First-principles data

Ru2Co3Si10 (R-3m, no. 166), at 5 GPa by r2SCAN meta-GGA → V/N 13.1 Å³/atom
CH4N2Se (P-421m, no. 113), +3% biaxial strain in the (001) plane, other dimensions held by MACE-MPA-0+D3(BJ) (machine-learned potential) → E_strain 1.537 meV per atom, average in-plane normal stress (+ tensile, − compressive) 0.483 GPa
V2MnGa (Ama2, no. 40) by MACE-MPA-0 (machine-learned potential) (remark: without LO-TO splitting) → ω_max(Γ) 201 cm-1
Cu3BiS4 (P-43m, no. 215) by HSE06 hybrid DFT (remark: doubtful: it includes the strain energy of another functional's geometry) → ΔE_f -0.21 eV atom⁻¹
TaNb2CN2 (P-3m1, no. 164) by MACE-MPA-0 (machine-learned potential) → Voigt–Reuss–Hill shear modulus 86.40 GPa, VRH-averaged elastic modulus E 238.7 GPa, C11 447.6 GPa, C12 271.8 GPa, C13 285.4 GPa, C33 441.0 GPa
In2Ga5P5Sb2 (R3m), at 1.5 GPa by r2SCAN meta-GGA → lattice constant a 4.056 angstrom, c 69.72 angstrom, density 4.897 g/cc, average nearest-neighbor distance 2.419 angstrom, shortest In–neighbor distance in the first coordination shell 2.509 angstrom, maximum distance from In to its first-shell neighbors 2.796 angstrom
ScInAl2N4 (P3m1, no. 156) by DFT (PBEsol) → ε_s 11.0
HfFeGa2 (Cmcm, no. 63) by SevenNet-0 (machine-learned potential) → Voigt–Reuss–Hill shear modulus 28.44 GPa, VRH-averaged elastic modulus E 78.65 GPa, Hill-averaged Poisson ratio 0.383, polycrystalline P-wave velocity 3.847 km s⁻¹, transverse elastic wave velocity in the polycrystal 1.677 km s⁻¹, Debye characteristic temperature from elastic data 226.9 K
Fe4NiGa2 (R-3m, no. 166), +1.5% biaxial strain in the (0001) plane by MS-B86bl → magnetic moment per atom 1.33 μ_B/atom
Ir2AlIn (P-3m1) by MACE-MPA-0 (machine-learned potential) → min. optical phonon freq. at Γ (imag. as negative) 55.50 cm-1
C3I6 (P-1) by PET-OMAD-S+D3(BJ) (machine-learned potential) → V/N 27.3 Å³/atom
M'-YTaO4, +2.4% shear strain between [010] and [001] by MGGAC → electron band mass 1.80 m_e
Cs2KMoCl6 (Fm-3m) by r2SCAN meta-GGA → bulk modulus 21 GPa
Sr2Pt3LiSn4 (P-4m2, no. 115) by r2SCAN meta-GGA (remark: doubtful) → DOS near E_F (about ±0.2 eV) 0.431 states/eV per atom
Ti3Cu2In3 (P-62m, no. 189), +1.6% biaxial strain in the (0001) plane, other dimensions held by HSE06 hybrid DFT (remark: doubtful) → E_strain 6.671 meV per atom, average in-plane normal stress (+ tensile, − compressive) 3.753 GPa
CaMgZn2Se4 (P1, no. 1) by r2SCAN meta-GGA → reciprocal of the direction-averaged inverse hole effective mass 0.492 m_e, total energy with respect to the Amm2-ordered phase -7.983 meV per atom
MnCo3 (P63/mmc, no. 194), on the lattice of WCo3 by r2SCAN meta-GGA → calculated band gap 0.00 eV
Ru3Co2Si5 (R-3m, no. 166) by r2SCAN meta-GGA → V/N 11.8 Å³/atom
Nb3SbC (Cmcm, no. 63) by r2SCAN meta-GGA → V/N 16.4 Å³/atom
Hf2GeSiO8 (I-4), +1.5% biaxial strain in the (001) plane, other dimensions held by DFT (PBEsol) → calculated minimum direct band gap 4.385 eV
GaCoF6 (R-3, no. 148), +0.75% uniaxial strain along [0001] by r2SCAN meta-GGA → lattice constant a 4.904 angstrom, c 13.32 angstrom, density 4.356 g/cc, average nearest-neighbor distance 1.900 angstrom, shortest Ga–neighbor distance in the first coordination shell 1.899 angstrom, maximum distance from Ga to its first-shell neighbors 1.899 angstrom
BaZnAlGa2 (Imm2, no. 44) by DFT (PBEsol) → DOS near E_F (about ±0.2 eV) 0.356 states/eV per atom, Voigt–Reuss–Hill shear modulus 36.84 GPa, VRH-averaged elastic modulus E 90.64 GPa, Hill-averaged Poisson ratio 0.230, polycrystalline P-wave velocity 4.290 km s⁻¹, transverse elastic wave velocity in the polycrystal 2.539 km s⁻¹
U3Si2C2 (I4/mmm, no. 139) by HISS (remark: doubtful: it relaxed to a cell whose proportions differ from the given one's by over 8%) → DOS near E_F (about ±0.2 eV) 0.294 states/eV per atom, electron spin polarization in an energy window around E_F 21.09 %, maximum local spin moment 2.738 μ_B
Ba3GaAlSn2 (Imm2) by HSE06 hybrid DFT → bulk modulus 33 GPa